Calculated properties

r2SCAN with HSE06's shift run on silver-germanium-silicon-selenium glass (5 at.% Ag, 21 at.% Ge, 37 at.% Si and 37 at.% Se) (remark: a learned potential made the glass; this method failed a lab check: Tauc gap, between like materials) finished: calculated optical band gap Eg from the Tauc plot = 0.966 eV
r2SCAN with HSE06's shift run on Ta-Si-O glass (cation ratio Ta:Si = 69:31) (remark: a learned potential made the glass) finished: calculated optical band gap Eg from the Tauc plot = 4.91 eV, n (λ = 633 nm) = 1.913
r2SCAN with HSE06's shift run on Al-Lu-Sr-O glass (cation ratio Al:Lu:Sr = 55:26:19) (remark: a learned potential made the glass) finished: calculated optical band gap Eg from the Tauc plot = 5.16 eV, n (λ = 633 nm) = 1.743
r2SCAN with HSE06's shift run on W-doped TeO2 glass (13 cation % W) (remark: a learned potential made the glass) finished: calculated optical band gap Eg from the Tauc plot = 3.53 eV, n (λ = 633 nm) = 2.208
r2SCAN with HSE06's shift run on gallium-germanium-selenium glass (29 at.% Ga, 13 at.% Ge and 58 at.% Se) (remark: a learned potential made the glass; this method failed a lab check: Tauc gap, between like materials) finished: calculated optical band gap Eg from the Tauc plot = 1.62 eV
r2SCAN with HSE06's shift run on Si37.3Ca2O29.2N31.6 glass (remark: a learned potential made the glass) finished: calculated optical band gap Eg from the Tauc plot = 5.27 eV, n (λ = 633 nm) = 1.799
r2SCAN with HSE06's shift run on La21.4Sc13.6Al10.5O27.3N27.3 glass (remark: a learned potential made the glass) finished: calculated optical band gap Eg from the Tauc plot = 3.16 eV, n (λ = 633 nm) = 2.362
r2SCAN with HSE06's shift run on germanium-arsenic-sulfur glass (6 at.% Ge, 15 at.% As and 79 at.% S) (remark: a learned potential made the glass; this method failed a lab check: Tauc gap, between like materials) finished: calculated optical band gap Eg from the Tauc plot = 2.43 eV
r2SCAN with HSE06's shift run on Al-Mg-Si-O glass (cation ratio Al:Mg:Si = 54:23:23) (remark: a learned potential made the glass) finished: calculated optical band gap Eg from the Tauc plot = 5.67 eV, n (λ = 633 nm) = 1.627
r2SCAN with HSE06's shift run on amorphous Ge18Se82 (remark: a learned potential made the glass; this method failed a lab check: Tauc gap, between like materials) finished: calculated optical band gap Eg from the Tauc plot = 1.71 eV
r2SCAN with HSE06's shift run on amorphous Zr58Hf33Al9 oxide (remark: a learned potential made the glass) finished: calculated optical band gap Eg from the Tauc plot = 5.27 eV, n (λ = 633 nm) = 2.113
r2SCAN with HSE06's shift run on amorphous Ta55Hf27Nb10Mg8 oxide (remark: a learned potential made the glass) finished: calculated optical band gap Eg from the Tauc plot = 4.62 eV, n (λ = 633 nm) = 2.090
r2SCAN with HSE06's shift run on (Zr0.72Si0.28)O2 glass (remark: a learned potential made the glass) finished: calculated optical band gap Eg from the Tauc plot = 5.25 eV, n (λ = 633 nm) = 1.985
r2SCAN with HSE06's shift run on Ca15.1Al14.2Si13.8O42.7N14.2 glass (remark: a learned potential made the glass) finished: calculated optical band gap Eg from the Tauc plot = 5.15 eV, n (λ = 633 nm) = 1.771
r2SCAN with HSE06's shift run on amorphous Ta62Y38 oxide (remark: a learned potential made the glass) finished: calculated optical band gap Eg from the Tauc plot = 4.96 eV, n (λ = 633 nm) = 2.060
r2SCAN with HSE06's shift run on (Hf0.62Si0.27Zr0.11)O2 glass (remark: a learned potential made the glass) finished: calculated optical band gap Eg from the Tauc plot = 5.63 eV, n (λ = 633 nm) = 1.940
r2SCAN with HSE06's shift run on La-Al-Ba-O glass (cation ratio La:Al:Ba = 61:29:10) (remark: a learned potential made the glass) finished: calculated optical band gap Eg from the Tauc plot = 5.26 eV, n (λ = 633 nm) = 1.940
r2SCAN with HSE06's shift run on Si30.5Al5.8O51.6N12.1 glass (remark: a learned potential made the glass) finished: calculated optical band gap Eg from the Tauc plot = 5.95 eV, n (λ = 633 nm) = 1.597
r2SCAN with HSE06's shift run on Zr-Nb-Ti-O glass (cation ratio Zr:Nb:Ti = 36:35:29) (remark: a learned potential made the glass) finished: calculated optical band gap Eg from the Tauc plot = 4.17 eV, n (λ = 633 nm) = 2.254
r2SCAN with HSE06's shift run on arsenic-selenium glass (21 at.% As and 79 at.% Se) (remark: a learned potential made the glass; this method failed a lab check: Tauc gap, between like materials) finished: calculated optical band gap Eg from the Tauc plot = 1.52 eV
r2SCAN with HSE06's shift run on amorphous Si16Te84 (remark: a learned potential made the glass; this method failed a lab check: Tauc gap, between like materials) finished: calculated optical band gap Eg from the Tauc plot = 0.663 eV
r2SCAN with HSE06's shift run on ITZO glass (In:Sn:Zn = 38:38:24) (remark: a learned potential made the glass) finished: calculated optical band gap Eg from the Tauc plot = 2.11 eV, n (λ = 633 nm) = 2.108
r2SCAN with HSE06's shift run on antimony-tellurium-selenium glass (32 at.% Sb, 55 at.% Te and 13 at.% Se) (remark: a learned potential made the glass; this method failed a lab check: Tauc gap, between like materials) finished: calculated optical band gap Eg from the Tauc plot = 0.726 eV
r2SCAN with HSE06's shift run on Si-Al-Ca-O glass (cation ratio Si:Al:Ca = 49:29:22) (remark: a learned potential made the glass) finished: calculated optical band gap Eg from the Tauc plot = 6.57 eV, n (λ = 633 nm) = 1.572
r2SCAN with HSE06's shift run on amorphous Hf57Zr33Al10 oxide (remark: a learned potential made the glass) finished: calculated optical band gap Eg from the Tauc plot = 5.29 eV, n (λ = 633 nm) = 2.099
r2SCAN with HSE06's shift run on Si-Al-O glass (cation ratio Si:Al = 73:27) (remark: a learned potential made the glass) finished: calculated optical band gap Eg from the Tauc plot = 6.71 eV, n (λ = 633 nm) = 1.508
r2SCAN with HSE06's shift run on Hf-Al-Zr-La-O glass (cation ratio Hf:Al:Zr:La = 57:23:13:7) (remark: a learned potential made the glass) finished: calculated optical band gap Eg from the Tauc plot = 5.49 eV, n (λ = 633 nm) = 2.018
r2SCAN with HSE06's shift run on Si-Ca-Ti-B-O glass (cation ratio Si:Ca:Ti:B = 58:16:15:11) (remark: a learned potential made the glass) finished: calculated optical band gap Eg from the Tauc plot = 4.67 eV, n (λ = 633 nm) = 1.609
r2SCAN with HSE06's shift run on Sn-Zn-Zr-W-O glass (cation ratio Sn:Zn:Zr:W = 52:25:13:10) (remark: a learned potential made the glass) finished: calculated optical band gap Eg from the Tauc plot = 3.40 eV, n (λ = 633 nm) = 2.048
r2SCAN with HSE06's shift run on amorphous Ti59W27Nb14 oxide (remark: a learned potential made the glass) finished: calculated optical band gap Eg from the Tauc plot = 4.03 eV, n (λ = 633 nm) = 2.196
r2SCAN with HSE06's shift run on amorphous Si62P20Zn18 oxide (remark: a learned potential made the glass) finished: calculated optical band gap Eg from the Tauc plot = 5.63 eV, n (λ = 633 nm) = 1.527
r2SCAN with HSE06's shift run on amorphous Zr69Hf31 oxynitride with 45% N (remark: a learned potential made the glass) finished: calculated optical band gap Eg from the Tauc plot = 3.01 eV, n (λ = 633 nm) = 2.544